Calculated properties

Within LDA, a sheet of SnBiSbTe4 [R3m] (2 layers) is found to have an effective mass of electrons of 0.10 m_0. GeSn2N4 [P21/m] was studied in PBEsol, where its atomic volume equals 15.2 A^3/atom.